| Compound | Space group | Theory | Elastic stiffness constant C11 [GPa] | Elastic stiffness constant C12 [GPa] | Elastic stiffness constant C13 [GPa] | Elastic stiffness constant C22 [GPa] | Elastic stiffness constant C23 [GPa] | Elastic stiffness constant C33 [GPa] |
|---|---|---|---|---|---|---|---|---|
| Pd2TaTe3 | P2_1/m, no. 11 | r²SCAN+rVV10 | 44.1 | 27.0 | 26.8 | 70.7 | 34.3 | 88.6 |